First-principles data

According to harmonic transition-state theory on rev-vdW-DF2, the reaction Ir(EtCp)(chd)* → Ir(EtCp)* + chd* on Ir(211) precovered with 7.7 CO per nm² (1.82 nm² cell, chd: 1,3-cyclohexadiene) (remark: this method missed its lab check on clean surfaces' barriers; the barrier may be far too high, as the path may not begin at the reactant's lowest pose; the saddle has no imaginary mode on a rigid slab; may be too fast, as any rise to the separated fragments isn't counted) has a base-10 logarithm of the reaction probability per incident gas molecule at 300 °C, if not blocked by the layer of -0.1.
At the G0W0@ωB97X-D3(BJ)//ωB97X-D3(BJ) level, gaseous GeMe3(tBu) (name: (tert-butyl)trimethylgermane) (remark: not checked against measurements) shows a binding energy of occupied level 12, counted from the highest, with levels of like energy grouped of 22.0 eV, a binding energy of occupied level 13, counted from the highest, with levels of like energy grouped of 22.7 eV and a binding energy of occupied level 14, counted from the highest, with levels of like energy grouped of 25.1 eV.
According to PBEsol ΔSCF on r2SCAN+rVV10 geometries, a C atom (in C5H7O2; bonded to H and 2 C) of reacted acetylacetone (enol) (split into C5H7O2 (on Zr) and H (on O)) on hydroxylated monoclinic ZrO₂(001) surface (7.5 bridging OH/nm²) (adsorption density 0.93 nm⁻²) (remark: its lab check passed, but had no case like this; other products may be lower) has a C 1s core-level binding energy (CLBE, from the surface's pre-adsorption vacuum level, aligned to one measured peak) of 289.02 eV.
At the r2SCAN ΔSCF on HSE06 geometries level, a Si atom (bonded to 3 N at 1.72 to 1.82 Å; 1.7 Å from the defect's centre; 0.8 Å into the amorphous Si3N4 from the interface at the N face (000-1) of Al0.25Ga0.75N) at an N vacancy (charge +1; 0.8 Å into the Al0.25Ga0.75N from the interface at the N face (000-1) of Al0.25Ga0.75N) in a stack of Si₃N₄ on the polar planes of Al₀.₂₅Ga₀.₇₅N (remark: atoms' shifts narrowly missed their lab check; one small model of the interface; the frozen core made Si's shifts 12% too large in test molecules) shows a Si 2p binding energy shift relative to the average inside the defect-free amorphous Si₃N₄ of 0.14 eV.
At the r2SCAN+rVV10 level, Pt(MeCp)Me3 adsorbed on amorphous InGaZnO4 with 6.9 OH per nm² (molecular adsorption, coverage 0.86 nm⁻²) (remark: partly dissociated, with a bond stretched by over 18%; one small patch, and a learned potential made the glass; the surface is metastable, as it has a lower form; a bond of the surface opens) shows an adsorbate-induced shift of the vacuum level of -0.09 eV.
According to r2SCAN, an O atom (bonded to 2 Ga and 1 Zn; 3.37 Å from the defect) at an O vacancy (charge +2; the missing O was bonded to 4 Zn; nearest metals Zn at 1.8 Å, Zn at 2.1 Å, Zn at 2.4 Å, Zn at 2.5 Å and Ga at 3.0 Å) in amorphous ternary oxide containing gallium and zinc in a mole ratio of 1 to 1 (remark: such values missed their lab check; a learned potential made the glass) has a C_Q(¹⁷O) of -4.81 MHz and a quadrupolar asymmetry of 0.81.
According to PBEsol, Pca2₁ Hf₀.₅Zr₀.₅O₂:N (3.12% anion-site substitution, 1.56% of O sites vacant for charge compensation) (in-plane cell vectors of the polar phase's (001) plane scaled by -2% biaxial strain, own orientation of lowest energy, one special quasi-random Hf₁₆Zr₁₆O₆₁N₂ cell) (remark: not checked against measurements) has a ΔE relative to the polar Pca2_1 film of -25.6 meV per formula unit.
At the optB86b-vdW on r2SCAN geometries level, rhodium diffusing by the vacancy mechanism in MoP (P-6m2) (replacing molybdenum, with a molybdenum-site vacancy as its partner) (remark: not checked against measurements; activation energies built on it missed their lab check) shows a migration energy in the (001) plane of 3.81 eV, an E_m (3D), upper bound of 5.33 eV and an E_saddle,max (solute hops) − E_min (solute–vacancy pair) of 1.44 eV.